Calculated properties

## Cd4MgZnSe5Te (space group Cm, No. 8), -3% (001) biaxial strain, out-of-plane dimension fixed
N12 results
theoretical band gap: 0.87 eV

## ordered Ba0.5Sr0.5Al2 (space group F-43m, No. 216)
DFT-PBEsol results
theoretical band gap: 0.00 eV

## ordered Mg0.25Cd0.25Zn0.5S (space group Cm, No. 8)
hybrid DFT (HSE06) results
theoretical band gap: 3.04 eV

## KAgNaIrH6 (space group F-43m, No. 216)
r2SCAN+D3(BJ) results
theoretical band gap: 3.50 eV